Calculated properties

With r²SCAN, we obtain for scheelite lutetium orthovanadate (under biaxial strain of -1.2% in the (110) plane) a strain energy of 2.928 meV/atom and an avg. in-plane stress (+ = tension) of -2.859 GPa.
With PBEsol, we obtain for orthorhombic ordered Mg₀.₅Zn₀.₅LaIn [Cmcm, #63] (remark: doubtful: it relaxed to a cell whose proportions differ from the given one's by over 8%) an E_f of -0.34 eV per atom.